{"compound": "initially clean m-HfO₂(1̄11) after O → 2 F exchange at 10.7 O sites per nm²", "system": "1.31 nm² cell", "method": "r²SCAN+rVV10", "remark": "a rebuilt layer, which a real surface needn't reach; from a provisional projection", "mean F-Hf ICOHP (added F bonded to 2 Hf) [eV]": -4.17, "mean F-Hf bond order ICOBI (added F bonded to 2 Hf)": 0.43}